First-principles data

Compound & Space group & Case & Functional & Remark & Result \\
\hline
CuMo & Pmmn & - & rSCAN & doubtful: it includes the strain energy of another functional's geometry & enthalpy of formation 0.24 eV per atom \\
PbC$_2$O$_4$ (lead oxalate) & C2/c & in the unit cell of SnC$_2$O$_4$ & HSE06 & - & theoretical minimum direct energy gap 4.471 eV \\
CuMo$_2$C & P6$_3$/mmc & in the unit cell of Nb$_2$CuC & PBEsol & - & average DOS within approximately ±0.2 eV of the Fermi level 0.567 states/eV per atom \\
Zn2SnGeN4 & I-4 & - & PET-MAD-S 1.6 (machine-learned potential) & - & compression modulus 161 GPa \\
ZnAgCdPt & P4mm & - & r2SCAN & - & basal-plane ρ$_e$-ph at 300 K 8.074 micro-ohm cm; c-axis resistivity due to electron-phonon scattering at 300 K 7.974 micro-ohm cm; total EPC strength λ 0.344; electron mean free path (EMFP) at 300 K 14.56 nm \\
RuBaTe & P$\bar{6}$m2 & - & HSE06 & doubtful: it includes the strain energy of another functional's geometry & enthalpy of formation -0.47 eV per atom \\
ordered MgBeS$_{0.5}$Se$_{1.5}$ & P3m1 & - & PET-OMAD-S (machine-learned potential) & - & compression modulus 60 GPa \\
Al$_3$MgBa & I$\bar{4}$m2 & - & HSE06 & - & frequency of the lowest Γ-point optical mode (negative values denote imaginary frequencies) 110.8 1/cm \\